{"compound": "free-standing rutile (P42/mnm) GeO2(110) slab with 6 cation layers", "system": "2×1 cell, bare, doped with 1 Hf for Ge per 36 Å² cell, dopants in the second cation layer", "method": "r2SCAN+rVV10", "remark": "not checked against measurements", "solution energy (taking up monoclinic HfO2 and giving off rutile GeO2) [eV per Hf]": 1.349, "vacuum-level step change ΔΔE_vac (doped minus undoped, dopant side minus opposite side) [eV]": -0.07}
{"compound": "a free-standing (111) film of 6 cation layers cut from cubic (fluorite, Fm-3m) CeO2", "system": "1×2 cell, bare, doped with 1 Hf for Ce per 102 Å² cell, dopants in the second cation layer", "method": "LDA on r2SCAN+rVV10 geometries", "remark": "not checked against measurements", "solution energy (taking up monoclinic HfO2 and giving off fluorite CeO2) [eV per Hf]": 0.769, "vacuum-level step change ΔΔE_vac (doped minus undoped, dopant side minus opposite side) [eV]": 0.00}